Task: estimate the DFT (PBEsol) result for Co-doped Σ5 (001) twist grain boundary in fcc Rh (A = 0.72 nm² per solute) (remark: the same calculation in r2SCAN missed its lab check).
Answer: minimum segregation energy over all sites, relative to a substitutional site in bulk Rh (negative if bound) -0.14 eV

Q: What does r2SCAN meta-GGA give for manganese at the coherent Rh(111)//Ru(0001) interphase boundary (replacing one Rh atom 1.1 Å from the interface, one solute per 0.75 nm², 1:1 commensurate surface cells, twist angle 0°, in-plane strains of -0.6% and -0.6% in Ru) (remark: not checked against measurements; an idealized interface, with no sites tried inside the Ru)?
A: The energy change on moving the solute from a substitutional site in bulk Rh to the segregation site is 0.29 eV.

Q: What does RPBE give for manganese at the coincidence-lattice interface of rhodium (111) with the titanium-terminated (111) face of TiN (one impurity atom per 1.00 nm², near-coincidence match of 16:13 surface cells, in-plane rotation 13.9°, misfit accommodated by straining TiN -0.4% and -0.4%) (remark: not checked against measurements; an idealized interface, with no sites tried inside the TiN)?
A: The minimum segregation energy over all sites, relative to a substitutional site in bulk Rh (negative if bound) is -0.01 eV.

Task: estimate the r2SCAN meta-GGA result for P at the Rh(111)/β-Si3N4(0001) coincidence interface (substituting on the most open Rh site, one solute atom per 1.56 nm², matched at 25:3 surface cells, rotated by 30°, Si3N4 strained by 2% and 2%) (remark: not checked against measurements; an idealized interface, with no sites tried inside the Si3N4).
Answer: energy change on moving the solute from a substitutional site in bulk Rh to the segregation site -1.08 eV